DFT results

Within r2SCAN meta-GGA, GaNb4C2As [P-6m2, no. 187] is found to have an E_form of -0.67 eV per atom.
Within r2SCAN meta-GGA, GaCaAs [Cmcm, no. 63] is found to have a CIELAB lightness L* of 69, a colour parameter a* of 0.00, a b* of -6 and a C*ab of 6.
Within r2SCAN meta-GGA, AlIrCoCr [F-43m, no. 216] is found to have a DOS at EF with SOC of 0.35 per eV per atom and a cohesion energy calculated with SO coupling of 4.97 eV per atom.
Within HSE06 hybrid DFT, Al6MgO10 [Cm, no. 8] is found to have a calculated Eg of 4.70 eV.
Within r2SCAN+rVV10 shifted to the HSE06 gap, C4H20MnN4Te2 [C2/c, no. 15] is found to have a calculated blueshift of the absorption onset from the bandgap of 0.22 eV, a photon energy at which the direct absorption coefficient reaches 10 μm⁻¹ of 4.51 eV, an α_direct at λ = 589 nm of 0.00 per μm and an ideal solar conversion efficiency of a 0.5 micron thick PV cell without phonon-assisted absorption of 6.8 %.
Al3Ga6Zn2 [R-3m, no. 166] was studied in r2SCAN meta-GGA, where its closest Zn–Ga contact distance equals 2.69 angstrom and its closest Ga–Al contact distance equals 2.75 angstrom.
AgSiF6 [P-1, no. 2] was studied in r2SCAN meta-GGA, where its splitting between the top valence band and the next same-spin band equals 0.78 eV and its energy separation between the spin-up and spin-down valence-band maxima equals 0.32 eV.
Ga4Zn3PtLa2 [P-4m2, no. 115] was studied in r2SCAN meta-GGA, where its absorptive part of the interband relative permittivity at 3 eV equals 11 and its absorptive part of the interband relative permittivity at 5 eV equals 8.6.
C8H12F6N3P [P-1, no. 2] was studied in r2SCAN+rVV10, where its Vzz at the P nucleus equals -0.154 ×10²¹ V/m² and its (Vxx − Vyy)/Vzz at the P site equals 0.18.
C34H30N4O2 [P-1] was studied in r2SCAN+rVV10, where its 2p-projected electron count per N site in the occupied bands equals 3.4 and its band center ε_2p − E_VBM of occupied N states equals -4.93 eV.
Within r2SCAN meta-GGA, PtPdHfMg [F-43m, no. 216] is found to have a bandgap calculated with spin–orbit coupling (SOC) of 0.00 eV.
Within HSE06 hybrid DFT, DyTbS2Cl2 [Pmm2, no. 25] (remark: 4f levels left out) is found to have a calculated Eg of 3.77 eV.